First-principles data

Within DFT-r2SCAN, Na2CuCl3 (I4/mmm) is found to have an arithmetic mean of the Voigt and Reuss shear moduli of 16.40 GPa, a Young's modulus E in the Hill approximation of 42.55 GPa, a VRH Poisson's ratio of 0.297, an isotropic aggregate V<sub>P</sub> of 4.355 km/s, a transverse elastic wave velocity in the polycrystal of 2.338 km/s and a θ<sub>D</sub> from the mean sound velocity of 286.8 K.